Calculated properties

Compound; Symmetry; Method; Result
K2Sc2PuS6; C2/m; r²SCAN+rVV10; "electron effective mass along b 3.4 m0; electron effective mass along a 11 m0"
Zn3TeS2; Cc; r2SCAN; "electron effective mass along a direction 33° from [001] 0.17 m0; conduction-band effective mass 33° off the bc-plane normal 0.17 m0; electron effective mass along b 0.18 m0"
β-RuP4; -; r2SCAN; "conduction-band effective mass 23° off the bc-plane normal 0.39 m0; electron effective mass at 34° from c* 0.53 m0; effective mass of electrons at an angle of 20° to the crystallographic b axis 0.91 m0"
(ClO2)GeF5; C222_1; r²SCAN+rVV10; "electron effective mass along the c axis 11 m0; electron effective mass along a 13 m0"
AuSbSe; Pc; r²SCAN+rVV10; "electron effective mass along a direction 5° from [001] 0.33 m0; conduction-band effective mass 5° off the bc-plane normal 0.42 m0; electron effective mass along b 0.48 m0"
BaPbF4; P4/mmm; r2SCAN; "in-plane electron effective mass m*ab 0.53 m0; electron effective mass along the c axis 0.55 m0"
C5H6BiCl4N; Cc; r²SCAN+rVV10; "electron effective mass at 8° from c* 6.8 m0; effective electron mass at 8° to the a direction 30 m0"
ZnCrO4; C2/m; r2SCAN; "electron effective mass at 21° from [10−1] 2.9 m0; electron effective mass along b 3.1 m0; me* along [101] 14 m0"
BaPt4As6; C2/c; r2SCAN; "electron effective mass at 13° from c* 0.16 m0; electron effective mass along b 0.38 m0; effective electron mass at 13° to the a direction 0.69 m0"
Cs2CdU3S8; R3m; r²SCAN+rVV10; in-plane electron effective mass m*ab 1.8 m0
Sr3Fe2WO9; C2/m; r²SCAN+U; electron effective mass along the c axis 0.71 m0
NiMn2SnO6; P1; r²SCAN+U; "electron effective mass at 20° from c* 0.89 m0; me* at 10° from the (010) plane normal 1.2 m0; effective electron mass at 12° to the a direction 2.5 m0"
TlSnVI6; P312; r²SCAN+U+rVV10; "in-plane electron effective mass m*ab 3.4 m0; electron effective mass along the c axis 10 m0"
CsIO3; Pmn21; r2SCAN; "electron effective mass along the c axis 0.50 m0; electron effective mass along a 0.59 m0; electron effective mass along b 1.3 m0"
AsSCl; P21/c; r²SCAN+rVV10; "conduction-band effective mass 10° off the bc-plane normal 0.66 m0; electron effective mass along b 0.83 m0; electron effective mass along a direction 10° from [001] 1.4 m0"
Sc2Zr5O13; R3; r2SCAN; "in-plane electron effective mass m*ab 4.6 m0; electron effective mass along the c axis 4.8 m0"